formula  symmetry  theory  result  expt.
Hf4Co2Cd5  No. 10  r2SCAN  density 10.81 g cm⁻³; energy relative to competing phases 39 meV per atom; atomisation energy per atom 3.80 eV/atom; DOS at the Fermi level 0.56 per eV per atom  -
Ti3ZnO  Pm-3m  r2SCAN  density 5.47 g cm⁻³; energy relative to competing phases 66 meV per atom; atomisation energy per atom 4.91 eV/atom; DOS at the Fermi level 0.40 per eV per atom  -
Bi2SnTe4  No. 166  r²SCAN+rVV10  density 7.29 g cm⁻³; energy relative to competing phases 0 meV per atom; atomisation energy per atom 2.93 eV/atom  density = 7.49 g/cm³ (trigonal, calculated from lattice parameters)
V4AlSiC2  No. 187  r2SCAN  density 5.10 g cm⁻³; energy relative to competing phases 29 meV per atom; atomisation energy per atom 5.85 eV/atom; DOS at the Fermi level 0.45 per eV per atom  -
Au2In2TeSe3  No. 5  r²SCAN+rVV10  density 7.40 g cm⁻³; energy relative to competing phases 104 meV per atom; atomisation energy per atom 3.25 eV/atom  -
Au2InGa  No. 11  r²SCAN+rVV10  density 12.47 g cm⁻³; energy relative to competing phases 15 meV per atom; atomisation energy per atom 3.55 eV/atom; DOS at the Fermi level 0.28 per eV per atom  -
Zr3C2H  P-3m1  r2SCAN  density 6.37 g cm⁻³; energy relative to competing phases 79 meV per atom; atomisation energy per atom 6.61 eV/atom; DOS at the Fermi level 0.38 per eV per atom  -
Ca2TeS  No. 122  r²SCAN+rVV10  density 3.19 g cm⁻³; energy relative to competing phases 298 meV per atom; atomisation energy per atom 4.41 eV/atom  -